Calculated properties

At the DFT-HSE06 level, rhombohedral Pb$_{2}$ZnPtO$_{6}$ in R3, #146 (47% unlike-species pairs, R3 ordering) shows a calculated band gap of 0.00 eV.
According to DFT-HSE06, monoclinic scandium disilicate in P2$_{1}$/c, #14 has a calculated band gap of 6.62 eV.